Crystal	Space group	Method	Result
Pb$_{2}$GaOsO$_{6}$	No. 12	r²SCAN	mean atomic volume 12.2 Å³ per atom
NiGeTe	No. 166	r²SCAN+rVV10	magnetization M 0.00 Bohr magnetons per atom